First-principles data

| Formula | Symmetry | Theory | Remark | Current spin polarization along the optimal direction [%] | Maximal altermagnetic spin-splitting energy [eV] | Average altermagnetic spin splitting [eV] |
|---|---|---|---|---|---|---|
| rhombohedral SrNi4O8 | R-3m | r2SCAN+U | not an altermagnet | 0.00 | 0.00 | 0.000 |
| tetragonal Mg2VF6 | P42/mnm | r2SCAN+U | not an altermagnet | 0.00 | 0.00 | 0.000 |